Within r2SCAN, Na3AgHf2Se6 (C2/m) is found to have an E_hull of 19 meV/atom, a cohesive energy (E_coh) of 4.18 eV per atom, a ρ_calc of 5.96 g/cm3 and an E_form (SOC) of -1.341 eV per atom.
ZrCe2Sr3N6 (C2/m) was studied in HSE06, where its computed bandgap energy equals 1.87 eV.
Within r2SCAN, Al6Au12Mg (R-3) is found to have a ΔEf of -0.31 eV per atom.
Mo2(PO4)(P2O7) (C2) was studied in r2SCAN+U, where its ΔEf equals -2.32 eV per atom.
AgKPo (P4/nmm) was studied in r2SCAN+rVV10, where its electron effective mass m* equals 0.10 m_0.
ordered Sr0.8Ca0.2O (I4/m) was studied in r2SCAN shifted to the HSE06 gap, where its threshold energy for direct absorption of 1 per micrometer equals 5.00 eV, its computed absorption threshold measured from the band-gap energy equals 0.11 eV, its threshold energy for direct absorption of 10 per micrometer equals 5.33 eV, its α at 589 nm (direct transitions only) equals 0.00 per μm and its ideal solar cell efficiency for a 0.5 μm thick absorber with direct absorption only equals 0.0 %.
ordered Mg0.5Zn0.5In (R-3m) was studied in r2SCAN, where its shortest Zn–In distance equals 2.85 Å and its shortest Mg–In distance equals 3.07 Å.
Al2CuIr2CoZr2 (P-4m2) was studied in r2SCAN, where its magnitude of CQ(Co) equals 1.64 MHz, its highest nuclear quadrupole resonance frequency of cobalt equals 0.352 MHz, its copper electric field gradient (Vzz) equals -0.31 ×10²¹ V/m², its ηQ(Cu) equals 0.00, its magnitude of CQ(Cu) equals 1.67 MHz and its highest nuclear quadrupole resonance frequency of copper equals 0.837 MHz.
AuBaSbSe3 (P2_1/m) was studied in r2SCAN+rVV10, where its single-crystal elastic constant C46 equals -1.2 GPa.
Within r2SCAN, RhFe3Ta2 (P6_3/mmc) is found to have a tantalum electric field gradient (Vzz) of 4.77 ×10²¹ V/m², a ηQ(Ta) of 0.00, a magnitude of CQ(Ta) of 366 MHz, a highest nuclear quadrupole resonance frequency of tantalum of 78.4 MHz, an iron electric field gradient (Vzz) of 3.13 ×10²¹ V/m² and a ηQ(Fe) of 0.93.
Within r2SCAN, NiLaSi2 (Cmcm) is found to have a free-carrier plasma frequency of 4.23 eV, an rms band velocity at the Fermi level of 5.35 ×10⁵ m/s, a figure of merit ρ0λ of 15.8 ×10⁻¹⁶ Ω m², a minimum unscreened plasma frequency of 3.19 eV, a maximum Drude plasma frequency of 4.85 eV and a resistivity–mean free path product along the best axis of 12.1 ×10⁻¹⁶ Ω m².
Within r2SCAN, HgK2F5 (C2/c) is found to have a modulus of the Hg atomic spin moment with SO coupling of 0.34 Bohr magnetons.
Na2Mn2OSe2 (I4/mmm) was studied in r2SCAN, where its 3d orbital population per Mn atom (occupied states) equals 5.3, its normalized first moment of the occupied Mn 3d projected density of states about the VBM equals -3.26 eV, its 2p orbital population per O atom (occupied states) equals 5.2, its normalized first moment of the occupied O 2p projected density of states about the VBM equals -4.91 eV, its 4p orbital population per Se atom (occupied states) equals 5.2 and its normalized first moment of the occupied Se 4p projected density of states about the VBM equals -2.93 eV.
Within r2SCAN+rVV10, C8H10N4NiO6 (P21/c) is found to have a Ni local moment of 1.67 Bohr magnetons.
Within r2SCAN, RhSrLiF6 (P312) is found to have an incompressibility of 62 GPa.
C18H28N2O9 (C2) was studied in r2SCAN+rVV10, where its 2p orbital population per C atom (occupied states) equals 2.8, its normalized first moment of the occupied C 2p projected density of states about the VBM equals -4.35 eV, its 1s orbital population per H atom (occupied states) equals 0.6, its normalized first moment of the occupied H 1s projected density of states about the VBM equals -5.66 eV, its 2p orbital population per O atom (occupied states) equals 4.6 and its normalized first moment of the occupied O 2p projected density of states about the VBM equals -3.29 eV.